Calculated properties

- MgTeO₄ (Pnc2, orthorhombic): r²SCAN electron mass parallel to the c-axis 0.38 m₀, electron effective mass along a 0.41 m₀, effective mass of electrons along the crystallographic b axis 0.45 m₀
- Y3AgGeS7 (P63): r²SCAN electron eff. mass (ab plane) 1.2 m₀, electron mass parallel to the c-axis 0.57 m₀
- CsLiRuCl₆ (P312, trigonal): r²SCAN+rVV10 electron eff. mass (ab plane) 8.4 m₀, electron mass parallel to the c-axis 12 m₀
- La₃ScS₆ (R3̄, rhombohedral): r²SCAN+rVV10 electron eff. mass (ab plane) 2.6 m₀, electron mass parallel to the c-axis 4.4 m₀
- Hf2TiO6 (P42/mnm): r²SCAN electron eff. mass (ab plane) 4.5 m₀, electron mass parallel to the c-axis 2.4 m₀
- C6H16GeI2P2 (P-1): r²SCAN+rVV10 me* at 16° from [101] 0.53 m₀, me* at 20° from [11̄0] 1.4 m₀, me* at 29° from [111̄] 3.1 m₀
- Ag3AuSe2 (R32): r²SCAN electron eff. mass (ab plane) 0.55 m₀, electron mass parallel to the c-axis 0.086 m₀
- Rb4NpPu3S8 (R-3m): r²SCAN+rVV10 electron eff. mass (ab plane) 8.8 m₀
- PuTiCl₆ (C2/m, monoclinic): r²SCAN+U+rVV10 me* at 12° from [101̄] 1.9 m₀, me* at 13° from [101] 11 m₀, effective mass of electrons along the crystallographic b axis 18 m₀
- Cs₂RbSeF (P4/mmm, tetragonal): r²SCAN+rVV10 electron eff. mass (ab plane) 0.30 m₀, electron mass parallel to the c-axis 0.43 m₀
- Cu₆TaNbTe₈ (P4̄m2, tetragonal): r²SCAN+rVV10 electron eff. mass (ab plane) 1.1 m₀, electron mass parallel to the c-axis 0.91 m₀
- TlBa₂LaO₅ (Cmc2₁, orthorhombic): r²SCAN electron effective mass along a 0.39 m₀, effective mass of electrons along the crystallographic b axis 0.46 m₀, electron mass parallel to the c-axis 0.47 m₀
- TbVO₂(SeO₃)₂ (P2₁/m, monoclinic): r²SCAN effective mass of electrons along the crystallographic b axis 0.92 m₀
- La₂AgIrO₆ (R3̄, rhombohedral): r²SCAN electron eff. mass (ab plane) 1.7 m₀, electron mass parallel to the c-axis 1.8 m₀
- BaCuP (I4₁md, tetragonal): r²SCAN electron eff. mass (ab plane) 0.19 m₀, electron mass parallel to the c-axis 0.22 m₀
- Ba₂GeO₂S₂ (P2₁/m, monoclinic): r²SCAN electron effective mass at 2° from the c axis 0.37 m₀, conduction-band effective mass 2° off the bc-plane normal 0.78 m₀, effective mass of electrons along the crystallographic b axis 1.2 m₀